First-principles data

[transition-state theory on optB88-vdW//r2SCAN+rVV10] bare CoSi2(111) with the surface stacking sequence Si/Co/Si, reaction BuSH → C4H8* + HS* + H* (in which further bonds part too; BuSH = butanethiol), A = 1.10 nm², P = 10 Pa (remark: r2SCAN+rVV10 missed its lab check on sticking probabilities; a by-product's leaving isn't counted; a structure isn't fully relaxed; other bonds change too; the product can fall back, so it assumes a further step that takes 1 s; with estimated vibrations): log10 of the net turnover frequency in s⁻¹ at 150 °C, neglecting competing reactions = -0.1, log10 of the net turnover frequency in s⁻¹ at 250 °C, neglecting competing reactions = -2.7, log10 of the net turnover frequency in s⁻¹ at 350 °C, neglecting competing reactions = -4.6, log10 of the net turnover frequency in s⁻¹ at 450 °C, neglecting competing reactions = -5.9
[transition-state theory on r2SCAN+rVV10] model SiOCH: methylated a-SiO2, 2.8 Si-CH3 nm⁻², 1.4 OH nm⁻², reaction O-H* + Zr(NMe2)4 → O-Zr(NMe2)3* + HNMe2 (Zr(NMe2)4 = tetrakis(dimethylamido)zirconium), A = 1.45 nm², P = 10 Pa (remark: this method missed its lab check on sticking probabilities; an upper limit; no saddle was found; one patch of a glass that a learned potential made; the slab may have a lower form): log10 of the net turnover frequency in s⁻¹ at 150 °C, neglecting competing reactions = 4.2, log10 of the net turnover frequency in s⁻¹ at 250 °C, neglecting competing reactions = 4.1, log10 of the net turnover frequency in s⁻¹ at 350 °C, neglecting competing reactions = 4.1, log10 of the net turnover frequency in s⁻¹ at 450 °C, neglecting competing reactions = 4.1
[transition-state theory on rev-vdW-DF2//r2SCAN+rVV10] clean (100)-oriented TiN surface, reaction [C5H7O2]* + Ru(chd)(CO)3 → [C5H7O2]Ru(chd)(CO)2* + CO (Ru(chd)(CO)3 = tricarbonyl(1,3-cyclohexadiene)ruthenium) at a full inhibitor layer of acetylacetone (enol) (bound by Hacac → C5H7O2* + ½ H2; 3.4 per nm²), less one molecule per cell,, A = 1.78 nm², P = 10 Pa (remark: not checked against measurements; from a constrained structure, not a true saddle; its electronic state is in doubt; the final products' energy is unknown; with estimated vibrations): log10 of the net turnover frequency in s⁻¹ at 150 °C, neglecting competing reactions = -28.3, log10 of the net turnover frequency in s⁻¹ at 250 °C, neglecting competing reactions = -23.2, log10 of the net turnover frequency in s⁻¹ at 350 °C, neglecting competing reactions = -19.8
[transition-state theory on optB88-vdW//r2SCAN+rVV10] a-InGaZnO4 with an OH site density of 6.9 sites/nm², reaction O-H* + Ru(EtCp)2 → O-Ru(EtCp)* + EtCpH (Ru(EtCp)2 = bis(ethylcyclopentadienyl)ruthenium), A = 1.16 nm², P = 10 Pa (remark: r2SCAN+rVV10 missed its lab check on sticking probabilities; crowded by its periodic images; one patch of a glass that a learned potential made; the slab has a lower form): log10 of the net turnover frequency in s⁻¹ at 150 °C, neglecting competing reactions = -13.4, log10 of the net turnover frequency in s⁻¹ at 250 °C, neglecting competing reactions = -9.0, log10 of the net turnover frequency in s⁻¹ at 350 °C, neglecting competing reactions = -6.8, log10 of the net turnover frequency in s⁻¹ at 450 °C, neglecting competing reactions = -5.3